Computed values

RPBE gives AsH3 adsorbed on Ir(111), with a quarter layer of O in fcc hollows (2×2) (coverage 0.98 per nm², intact) a min. d(As–Ir), adsorbate As to surface Ir of 2.43 Å.